{"formula": "WTa2B6", "sg": "#166", "xc": "PET-OMAD-S (machine-learned potential)", "remark": "doubtful: the cell and its end members may not have kept one structure", "energy of mixing from TaB2 and WB2 in the P6/mmm structure [meV/atom]": 2.053}